Calculated properties

crystal & space group & system & theory & remark & result \\
\hline
one Se atom on free-standing graphene with a single C vacancy whose 3 rim atoms are replaced by N & - & at the transition state for passing through & r²SCAN+rVV10 & bonds of the sheet break open & harmonic wavenumber of the guest with the sheet held still (highest mode) 327 cm-1; harmonic wavenumber of the guest with the sheet held still (2nd highest mode) 271 cm-1 \\
amorphous In-Ga-Zn oxide (In:Ga:Zn = 3:1:1) & - & In atom (neighbours O at 2.05, 2.08, 2.09 and 2.22 Å; H at 2.02 Å; nearest metal Zn at 3.15 Å; 2.02 Å from the defect) at an O vacancy holding one H (charge +1; as H on metal; the missing O was bonded to 4 In; nearest metals In at 2.1 Å, In at 2.3 Å, In at 2.3 Å, In at 2.5 Å and In at 3.1 Å) & LAK ΔSCF on r²SCAN geometries & not checked against measurements; a learned potential made the glass; without the cell's charged background, about 0.2 eV higher per unit of positive charge & core-level In 3d binding-energy shift (relative to its element's mean in the defect-free film) 0.15 eV \\
HF-treated Al2O3(0001) (alpha phase, bare before treatment, 7.3 molecules adsorbed per nm²) & - & removal of one surface atom as H2O(g), A = 1.37 nm² per surface cell & r²SCAN+rVV10 & not checked against measurements; a rebuilt layer, which a real surface needn't reach; an upper bound & removal energy (at the easiest site found, with any ligands taken from the surface) 2.06 eV \\
Mn_Al at the Σ7 (321)[-111] STGB in CsCl-type NiAl & - & solute coverage of 1.09 nm⁻² & LDA + Landauer transport & the same calculation in r2SCAN missed its lab check on pure metals' clean boundaries; what a magnetic solute adds depends strongly on the functional; may not be converged & specific resistance added to the clean boundary's 0.049 fΩ m²; specific resistance 0.742 fΩ m²; mean electron reflection probability 43.8 %; Landauer conductance per area 0.5904 ×10¹⁵ S/m² \\
Al3O3N with an amorphous structure & - & reaction Al-N + HCl → Al-Cl + H-N of one molecule with one Al-N bond, one representative site: d(Al–N) = 1.84 Å, attacked Al neighbors 1 O + 3 N, leaving N neighbors 4 Al, ∠Al–N–Al = 102°, 107°, 118° from this bond & r²SCAN+rVV10 & this method missed its lab check on reaction energies; a learned potential made the glass; other bonds change too; the search is unsure in glasses with a metal; the molecule falls apart with no barrier; the attacked bond doesn't fully break; includes a lasting rearrangement of the glass & free energy of reaction (each gas at 1 bar, 25 °C) 2.86 eV; free energy of reaction (each gas at 1 bar, 400 °C) 3.50 eV; free energy of reaction (each gas at 1 bar, 900 °C) 4.32 eV \\
beta-Ga2O3 & - & Au_Ga defect, charge +1, spin 1/2, on the Ga site with 6 O at a mean 2.00 Å, about C1 symmetry, nucleus: O with 2 Ga at 1.84 to 1.93 Å and 1 Au at 2.18 Å, 2.18 Å from the atom with the most spin & HSE06 & - & principal ¹⁷O hyperfine value (smallest in size) -43.5 MHz; principal ¹⁷O hyperfine value (middle in size) -43.8 MHz; principal ¹⁷O hyperfine value (largest in size) -187 MHz; core-polarization part of the isotropic ¹⁷O hyperfine coupling 40.4 MHz \\
PdSi & Pnma & MnP-type, b < a < c, uniaxial tension along [100], all other stress components relaxed & RPBE & past the first instability in r2SCAN & true tensile stress (at 15% tensile strain) 11.4 GPa; true tensile stress (at 17.5% tensile strain) 12.5 GPa; true tensile stress (at 20% tensile strain) 12.8 GPa; true tensile stress (at 20.6% tensile strain) 12.8 GPa; true tensile stress (at 21.2% tensile strain) 11.4 GPa; true tensile stress (at 22.5% tensile strain) 8.81 GPa \\
formation of SiH2CH3* and H* from SiH3CH3* on the Co/Si-terminated CoSi(100) slab with Co preadsorbed at an areal density of 20.5 nm⁻² & - & lateral cell area: 1.17 nm² & harmonic transition-state theory on optB88-vdW//rev-vdW-DF2 & the same calculation in rev-vdW-DF2 missed its lab check on clean surfaces' barriers; an adsorbed state may be short-lived; only an estimate, as no saddle converged; may be too fast, as any rise to the separated fragments isn't counted & log10 of the backward rate constant in s⁻¹ (300 °C, per site at unit coverages) 7.1 \\
a-InGaO (In:Ga = 1:2) & - & In atom (bonded to 6 O; 3.94 Å from the defect) at an O vacancy with one H 3.6 Å away (charge -1; as H on metal; the missing O was bonded to 1 In and 2 Ga; the metals nearest to the vacant site are In at 1.5 Å, Ga at 1.7 Å, In at 2.5 Å, Ga at 3.0 Å and Ga at 3.3 Å) & HSE06 on r²SCAN geometries & such values missed their lab check, which had only other elements; a learned potential made the glass; metals trap two of the electrons, and in HSE06 such forms are almost never as stable as charge +1 & quadrupole coupling C_Q of ¹¹⁵In 221 MHz \\
MoF5 adsorbed on Si-terminated Mo3Si(110) with 8.9 × 10¹⁴ atoms/cm² of predeposited Si & - & lateral cell area: 1.35 nm² & rev-vdW-DF2 & this method missed its lab check on clean surfaces; an adsorbed state may be short-lived & change in adsorption energy from the clean surface (positive if weaker) 1.01 eV \\
the aqueous cleavage of the Si-O bond of Si(OH)2F-OH by water (helped by H3PO4) & - & 3 further explicit waters, etchant at 1 mol/L, associative path & ωB97M-V/SMD//B3LYP-D4 & this method missed its lab check & Gibbs energy of the fourth transition state relative to the separated reactants (Si-O breaks, 25 °C) 56.0 kJ/mol; Gibbs energy of the product complex relative to the separated reactants (25 °C) 16.1 kJ/mol \\
MgF2(110) & - & ligand transfer F* + GaCl3 → Cl* + GaFCl2, which hands Cl to a top Mg atom (originally bonded to 5 F), 1.58 nm² cell & ωB97M-V//r²SCAN+rVV10 & not checked against measurements; the ligand ends on another atom & reaction energy (from the separated reactants to the separated products) 0.69 eV \\
amorphous phase of In-Ga-Zn-O with 1:3:6 cation stoichiometry & - & O atom (neighbours Ga at 1.84 Å (which has 4 O), Ga at 1.89 Å (4 O), Zn at 2.01 Å (5 O)), melt-quench model no. 5, without defects, 1 eV smearing, energy calibration from the experimental ZnO peak position & r²SCAN with half a core hole & such values missed their lab check; a learned potential made the glass & onset of the O K-edge absorption (where the cross-section reaches 0.25 Mb) 532.17 eV; centroid of the O K-edge absorption (over 528 to 548 eV) 538.97 eV; peak energy of the O K-edge absorption (1st of 2 peaks) 538.0 eV; peak energy of the O K-edge absorption (2nd of 2 peaks) 541.9 eV \\
glassy In2O3 & - & In atom (neighbours O at 2.11, 2.14, 2.14, 2.19 and 2.35 Å; nearest metal In at 3.09 Å; 2.5 Å from the defect) at an O vacancy holding one H (charge 0; as H on metal; the missing O was bonded to 4 In; nearest metals In at 2.4 Å, In at 2.5 Å, In at 2.5 Å, In at 2.5 Å and In at 2.6 Å) & r²SCAN & not checked against measurements; a learned potential made the glass; it may ionize in a larger cell; this method's Ga and In couplings were 30 to 70% too small in two measured radicals; the isotropic part lacks core polarization; this form is never the stable one in HSE06 & isotropic ¹¹⁵In hyperfine coupling 491 MHz; principal ¹¹⁵In hyperfine value (smallest in size) 462 MHz; principal ¹¹⁵In hyperfine value (middle in size) 464 MHz; principal ¹¹⁵In hyperfine value (largest in size) 546 MHz \\
a-GaZnO (Ga:Zn = 1:1) & - & O atom (bonded to 2 Ga and 1 Zn; 3.74 Å from the defect) at an O vacancy with one H 2.5 Å away (charge -1; as H on metal; the missing O was bonded to 1 Ga and 2 Zn; the metals nearest to the vacant site are Ga at 1.6 Å, Zn at 1.7 Å, Zn at 2.2 Å, Ga at 2.9 Å and Ga at 3.3 Å) & r²SCAN & such values missed their lab check; a learned potential made the glass; metals trap two of the electrons & quadrupole coupling C_Q of ¹⁷O 4.49 MHz; field-gradient asymmetry η 0.38 \\
a-InZnO (In:Zn = 2:1) & - & O atom (bonded to 3 In and 1 Zn at 2.05 to 2.20 Å), defect-free, melt-quenched sample 8 & r²SCAN with semicore states & such values missed their lab check; a learned potential made the glass & quadrupole coupling C_Q of ¹⁷O -2.27 MHz \\
amorphous In-Zn oxide (In:Zn = 1:2) & - & O atom (bonded to 2 In and 2 Zn; 3.84 Å from the defect) at an O vacancy holding one H (charge +1; as H on metal; the missing O was bonded to 2 In and 2 Zn; nearest metals Zn at 1.9 Å, In at 2.1 Å, In at 2.2 Å, Zn at 2.7 Å and Zn at 3.4 Å) & r²SCAN & not checked against measurements; a learned potential made the glass; includes a lasting rearrangement of the glass; without the cell's charged background, about 0.2 eV higher per unit of positive charge; with the core hole its sign may differ & initial-state O 1s binding-energy shift (relative to its element's mean in the defect-free film) 0.40 eV; initial-state O 1s binding-energy shift (relative to the same atom without the defect) -0.19 eV \\
clean Cu(100) & - & ordered monolayer of the carboxylic acid C7H5F9O2 (R-COOH → RCOO* + ½ H2, R = 1H,1H,2H,2H-perfluorohexyl) & r²SCAN+rVV10 on rev-vdW-DF2 geometries & not checked against measurements; a small difference, which magnifies errors & reaction energy per added molecule (on going from 2.25 to 2.63 per nm², negative if favourable) -1.5 eV; reaction energy per added molecule (on going from 2.63 to 3.16 per nm², negative if favourable) -1.7 eV \\
substitutional Mo on the Co site at the coincidence-site interface of Si-terminated CoSi2(111) and N-terminated WC-structured TaN(0001) & - & one impurity atom per 0.86 nm², near-coincidence match of 7:12 surface cells, in-plane rotation 10.9°, misfit accommodated by straining TaN -2.2% and -2.2% & GGA-PBEsol & the same calculation in r2SCAN missed its lab check; an idealized interface, with no sites tried inside the TaN; a lower structure may exist; the clean interface may be only metastable; the conductor would break within itself first; the fracture surfaces are metastable & Rice-Wang change in the work of separation per solute atom (negative if embrittling) (solute on the TaN fracture surface) 0.18 eV \\
Nb3Al & Pm-3n & free-standing wire, 0.86 nm across and running along [110],, modeled as a periodic Al6Nb18 cell of 24 atoms & RPBE on rescaled r²SCAN geometries & this method missed its lab check on elements' work functions & work function 3.32 eV \\
a-InZnO (In:Zn = 1:5) & - & O atom (bonded to 5 Zn; 2.87 Å from the defect) at an O vacancy (charge +2; the missing O was bonded to 2 In and 2 Zn; nearest metals In at 2.2 Å, Zn at 2.2 Å, In at 2.4 Å, Zn at 2.5 Å and Zn at 3.2 Å) & HSE06 on r²SCAN geometries & such values missed their lab check; a learned potential made the glass; the structure isn't a minimum in HSE06; the sign means little, as η is near 1 & quadrupole coupling C_Q of ¹⁷O -1.97 MHz \\
HfZrO4 & Pc & Mg_Hf-H_i, total magnetic moment 1 μB for q = 0 and 0 μB for q = -1, metastable configuration at q = 0 & HISS + one-dimensional multiphonon theory with HSE06 coupling & one charge is never the lowest (negative U); the carrier changes its orbital on the way; the host also self-traps holes; from an extrapolated curve; near or past the s-wave limit, so it only shows fast capture; such values missed their lab check badly, and real capture can be far faster & direct multiphonon capture cross-section at 300 K (hole capture at charge -1) 1.3e-13 cm² \\
amorphous Ga-Zn oxide (Ga:Zn = 2:1) & - & O atom (bonded to 2 Ga; 3.54 Å from the defect) at an O vacancy holding two H (charge +2; as one H on metal and a hydroxyl; the missing O was bonded to 2 Ga and 1 Zn; nearest metals Ga at 1.8 Å, Ga at 1.9 Å, Zn at 3.2 Å, Ga at 3.4 Å and Ga at 3.5 Å) & HSE06 on r²SCAN geometries & such values missed their lab check; a learned potential made the glass & quadrupole coupling C_Q of ¹⁷O -5.07 MHz \\
SiH3Cl adsorbate on tetragonal MoSi2(112) (Si termination) precovered with (CH3)3CN at 2.4 nm⁻² & - & lateral cell area: 1.65 nm² & RPBE//rev-vdW-DF2 & the same calculation in rev-vdW-DF2 missed its lab check on clean surfaces; the clean surface's cell may differ in width & change in adsorption energy from the clean surface (positive if weaker) 0.05 eV \\